Computed values

formula, space group, system, method, result, expt.
Ba2Ag2Bi2Se3S3, "Pm, #6", -, r2SCAN meta-GGA, mass density 6.175 g/cm^3; ⟨dNN⟩ 2.810 angstrom; lattice parameter a 8.702 angstrom; b-axis length 4.251 angstrom; lattice parameter c 9.345 angstrom; lattice parameter β (conventional cell) 105.0 °, -
BaPb2, Pnma, -, r2SCAN meta-GGA, mass density 7.868 g/cm^3; ⟨dNN⟩ 3.280 angstrom; lattice parameter a 10.07 angstrom; b-axis length 7.385 angstrom; lattice parameter c 12.53 angstrom; ⟨d⟩ from the Pb site to its 3 NNs 3.113 angstrom, -
Te2Se, "P63mc, #186", initial space group Cmc21, r2SCAN+D3(BJ), mass density 6.101 g/cm^3; ⟨dNN⟩ 2.901 angstrom; lattice parameter a 4.072 angstrom; lattice parameter c 12.67 angstrom; shortest distance between tellurium and a neighbouring atom 2.848 angstrom, -
W2Ti2S3Te5, "P3m1, #156", -, r2SCAN+rVV10, mass density 7.098 g/cm^3; ⟨dNN⟩ 2.591 angstrom; lattice parameter a 3.466 angstrom; lattice parameter c 26.93 angstrom; ⟨d⟩ from the W site to its 6 NNs 2.593 angstrom, -
CdLaPd2, "R-3m, #166", -, r2SCAN meta-GGA, mass density 8.704 g/cm^3; ⟨dNN⟩ 2.826 angstrom; lattice parameter a 4.660 angstrom; lattice parameter c 14.12 angstrom; ⟨d⟩ from the Cd site to its 6 NNs 2.768 angstrom, -
B4P2NSb, "P3m1, #156", -, r2SCAN meta-GGA, mass density 4.219 g/cm^3; ⟨dNN⟩ 1.872 angstrom; lattice parameter a 3.206 angstrom; lattice parameter c 10.65 angstrom; ⟨d⟩ from the N site to its 4 NNs 1.827 angstrom, -
Nb10PdPt, C2/m, -, r2SCAN meta-GGA, mass density 9.778 g/cm^3; ⟨dNN⟩ 2.791 angstrom; lattice parameter a 9.256 angstrom; b-axis length 6.677 angstrom; lattice parameter c 7.146 angstrom; lattice parameter β (conventional cell) 108.9 °, -
Cu3Se2, "R32, #155", -, r2SCAN meta-GGA, mass density 6.888 g/cm^3; ⟨dNN⟩ 2.458 angstrom; lattice parameter a 6.262 angstrom; lattice parameter c 7.425 angstrom; ⟨d⟩ from the Cu site to its 8 NNs 2.571 angstrom, "Cu3Se2 (umangite, P-421m): density = 6.604 g/cm³ (X-ray density)"